Computed values

Calculations on MgGeN2 in P63/mmc with SCAN yield an electron effective mass of 0.21 electron masses.

Calculations on Pb2HfGeO8 in Pmmm, No. 47 with r2SCAN+rVV10 yield an electron effective mass of 0.18 electron masses.

With PBEsol, we obtain for K2Li2HfTe4 in C222 (remark: doubtful) an electron effective mass of 0.96 electron masses.

Calculations on ordered Mg0.125Zn0.875S0.75Se0.25 in P3m1, No. 156 with HSE06 yield an electron effective mass of 0.19 electron masses.

With optB86b-vdW+U, we obtain for MgHfSiO5 in C2/c an electron effective mass of 0.48 electron masses.

With rev-vdW-DF2, we obtain for ordered GaTe0.5Se0.5 in R3m, No. 160 (remark: doubtful: the gap is so narrow that the bands may be inverted) an electron effective mass of 0.09 electron masses.

Calculations on MgMoO4 in Cmcm with PBEsol (remark: doubtful) yield an electron effective mass of 3.08 electron masses.

With LDA, we obtain for MgGePN in I212121 an electron effective mass of 0.14 electron masses.

With rev-vdW-DF2, we obtain for HgPbS2 in P3m1, No. 156 an electron effective mass of 0.17 electron masses.

With PBEsol, we obtain for β-copper(I) aluminate an electron effective mass of 0.64 electron masses.

Calculations on TaTlKCsSe4 in I222, No. 23 with TPSS yield an electron effective mass of 1.04 electron masses.

Calculations on Sr4SeTe2S in Cmmm with r2SCAN+rVV10 yield an electron effective mass of 0.35 electron masses.

With LDA, we obtain for OsAgCsO4 in I-4, No. 82 an electron effective mass of 0.80 electron masses.

Calculations on Cd3Hg2ZnS6 in P3m1 with PBEsol (remark: doubtful: the gap is so narrow that the bands may be inverted) yield an electron effective mass of 0.06 electron masses.

Calculations on BeZn4SSe4 in R3m with PBEsol yield an electron effective mass of 0.14 electron masses.

Calculations on lanthanum scandate in P21/m, No. 11 with r2SCAN+rVV10 yield an electron effective mass of 0.76 electron masses.

With HSE06+D3(BJ), we obtain for ordered YOI0.75Br0.25 in Cm, No. 8 an electron effective mass of 1.04 electron masses.

Calculations on AlCdSbSe in R3m, No. 160 with PBEsol yield an electron effective mass of 0.07 electron masses.

With N12, we obtain for Ba2H2BrCl3 in Pm, No. 6 (remark: doubtful) an electron effective mass of 0.69 electron masses.

Calculations on Zn2HgTe3 in C2221, No. 20 with LMBJ yield an electron effective mass of 0.13 electron masses.

Calculations on Cd2SrCs2S4 in C2/m, No. 12 with PBEsol yield an electron effective mass of 0.27 electron masses.

Calculations on SnHgS2 in C2 with r²SCAN (remark: doubtful: it relaxed to a cell whose proportions differ from the given one's by over 8%) yield an electron effective mass of 0.24 electron masses.

Calculations on PdLiKO2 in C2/m, No. 12 with TPSS yield an electron effective mass of 1.43 electron masses.

With r²SCAN, we obtain for Li2TlPO4 in I-42m an electron effective mass of 0.72 electron masses.

With r²SCAN, we obtain for lithium aluminum selenide in P-3m1, No. 164 an electron effective mass of 0.37 electron masses.

With r²SCAN, we obtain for VKBr4Cl2 in I-4m2, No. 119 (remark: doubtful) an electron effective mass of 2.47 electron masses.

Calculations on CdCaO2 in Pnma, No. 62 with r2SCAN+D4 yield an electron effective mass of 0.30 electron masses.

Calculations on YPbSnI7 in Cm, No. 8 with PBEsol yield an electron effective mass of 0.32 electron masses.

With PBEsol, we obtain for ZrKCs2OBr5 in I4mm, No. 107 (remark: doubtful) an electron effective mass of 1.64 electron masses.

Calculations on SnOsNbLi in F-43m, No. 216 with N12 yield an electron effective mass of 0.39 electron masses.

Calculations on rubidium tetrachloropalladate in P4/mmm, No. 123 with LAK (remark: doubtful) yield an electron effective mass of 1.17 electron masses.

With PBEsol, we obtain for Ag2Zn2AlGaTe6 in P1 (remark: doubtful: the gap is so narrow that the bands may be inverted) an electron effective mass of 0.07 electron masses.